- Ba3Si4P6 (space group P21/m, no. 11), C_P center, 4f site at (0.29, 0.0, 0.18): r²SCAN with HSE06 band edges transition level above valence band (+1/-1) 0.54 eV, transition level below conduction band (+1/-1) 0.55 eV
- C22H14 (space group P21, no. 4), N_C center, Wyckoff site 2a, x = 0.4, y = 0.46, z = 0.58: HSE transition level above valence band (+1/0) 1.30 eV, transition level below conduction band (+1/0) 1.66 eV
- CaGa2O4 (space group P21/c), Mg on Ga's site, site 4e at 0.24 0.06 0.37: r²SCAN with HSE06 band edges transition level above valence band (+2/+1) 0.83 eV, transition level below conduction band (+2/+1) 4.05 eV, transition level above valence band (+1/0) 0.93 eV, transition level below conduction band (+1/0) 3.95 eV, transition level above valence band (0/-1) 1.12 eV, transition level below conduction band (0/-1) 3.76 eV
- HfSiO4 (space group I41/amd), N on O's site next to Ti on Hf's site: PBE0 (remark: N_O–Ti_Hf(+5) may not be converged; N_O–Ti_Hf(+4) may not be converged; the host may rearrange around N_O–Ti_Hf(+4); the host may rearrange around N_O–Ti_Hf(+5)) transition level above valence band (+5/+4) 0.54 eV
- alpha-AgGaO2 (space group R-3m), Si on Ga's site: HSE (remark: further charges may be stable) transition level above valence band (+1/0) 1.98 eV, transition level below conduction band (+1/0) 0.04 eV
- thortveitite-type Mg2P2O7, S_O center, 8j, frac. coords. 0.23 0.15 0.22: DD-RSH-CAM transition level above valence band (+2/0) 3.35 eV, transition level below conduction band (+2/0) 6.77 eV
- MgHgCd2Se4 (space group I-42m, no. 121), V_Mg center: HSE transition level above valence band (+2/0) 0.60 eV, transition level below conduction band (+2/0) 1.00 eV, transition level above valence band (0/-2) 1.02 eV, transition level below conduction band (0/-2) 0.58 eV
- C-type Y2O3, (Ge_Y + V_Y) complex: r²SCAN (remark: the host may rearrange around Ge_Y–v_Y(+1)) transition level above valence band (+1/-2) 0.95 eV